First-principles data

Compound  Symmetry  Functional  E_form [eV per atom]
Ca₂MgWO₆  R3  PBEsol  -2.82
AgGeTeI  Pmn2₁  r2SCAN+D4  -0.13
TiSnO₄  Cmmm  HSE06  -2.41
LiSr₂Ge₃  P6/mmm  r2SCAN  -0.62
Ni₃Ga₄Al₃  Im3̄m  r2SCAN  -0.38
Pb₂(NO₃)F₃  Cm  r2SCAN+rVV10  -1.58
KInF₄  Cmc2₁  r2SCAN  -2.92
3R-AgCrO₂  -  r2SCAN+U  -1.65
MgCdSi2Se6  C2  r2SCAN  -0.74
BeWN₂  R3m  B3LYP  -0.82
CaMg4SiSb2  R-3m  r2SCAN  -0.63
ZrTiTc2  Fm-3m  r2SCAN  -0.43